DFT results

Compound, Space group, Case, Theory, Remark, Result
rhombohedral In2Ga6P7As, "R3m, no. 160", "Hg dopant on a Ga site (Hg_Ga) (site 6 of 6), 1 in every 18 substituted", r2SCAN+SOC, doubtful: it includes the strain energy of another functional's geometry, substitution energy 1.9 eV
rhombohedral Cu7Al6 intermetallic, "R-3m, no. 166", "Ag dopant on a Cu site (Ag_Cu) (12-fold site), 1 in every 28 substituted", HSE06, doubtful: it includes the strain energy of another functional's geometry, substitution energy 0.6 eV
orthorhombic BaSrZnP2 (barium strontium zinc phosphide), "Cmc2_1, no. 36", "(010) slab, t_film = 8.3 Å", r2SCAN, -, surface energy 0.7 J/m²
rhombohedral Ga7P3As4, "R3m, no. 160", "Se dopant on an As site (Se_As) (site 3 of 4), 6.25% Se-doped", r2SCAN, -, lattice constant a 3.955 Å; lattice constant c 67.61 Å; mean distance from the doped site to its 4 nearest neighbours 2.550 Å; change in volume per atom 0.717 %
TiWCo3Al3, P-4m2, "Cr substituting for W, 1 in 4", r2SCAN, -, density of states within about 0.4 eV of the Fermi level 0.599 states/eV per atom; spin polarisation near the Fermi level -22.32 %; net spin moment of the cell 24.73 μB; largest spin moment on one atom 2.806 μB
tetragonal Pu2Ni2Sn intermetallic, "P4/mbm, no. 127", "(100) slab, t_film = 7.0 Å", HSE06, not the ground state; doubtful: it includes the strain energy of another functional's geometry, surface energy 1.2 J/m²
cubic Ni6In2N (nickel indium nitride), "Fm-3m, no. 225", "(111) slab, t_film = 13.0 Å", HSE06, -, theoretical band gap 0.0 eV
Ti2TaC2N, P-3m1, -, PBEsol+DMFT, -, largest lasting moment of a d shell in the paramagnet 0.086 μB; largest instantaneous moment of a d shell 1.477 μB